First-principles data

Task: estimate the HSE06 hybrid DFT result for Ge2Sc2Se5 [P-3m1] (cell parameters taken from Ge2Ga2Se5).
Answer: calculated smallest direct gap 1.129 eV

Q: What does GGA-PBEsol give for MoC2 [P63/mmc]?
A: The calculated band gap is 0.00 eV.

Task: estimate the PBE+U+D3 result for CuAsC2O6 [R-3].
Answer: mean electron effective mass 1.62 m_e

Experiment gives Fe3Ga (Fm-3m) an ordered moment of 2.18 μB (for Fe, 298 K, site D).
Task: estimate the r2SCAN meta-GGA result for D03 Fe3Ga.
Answer: density of states within about 0.2 eV of the Fermi level 0.950 states/eV per atom, mean Fermi velocity 2.894 10⁵ m/s, spin polarisation near the Fermi level -65.37 % and largest spin moment on one atom 2.666 μB

Q: What does PBEsol+D3(BJ) give for PbCdSSe [P-6m2]?
A: The formation energy is -0.30 eV/atom.

Q: What does DFT-LDA give for CrCoAs [P4/nmm] (+3% biaxial strain in the (001) plane)?
A: The net magnetic moment is 0.66 μB/atom.

Task: estimate the r2SCAN meta-GGA result for YPdCd [F-43m].
Answer: mean Fermi velocity 5.463 10⁵ m/s, shear modulus (Hill average) 19.17 GPa, Young's modulus (Hill average) 53.07 GPa, elastic constant C11 118.3 GPa, elastic constant C12 55.21 GPa and elastic constant C44 13.57 GPa

Q: What does PBE+D3(BJ) give for HfZrCl8 [P2]?
A: The shortest distance from Cl to its first shell of neighbours is 2.320 Å and the longest distance from Cl to its first shell of neighbours is 2.675 Å.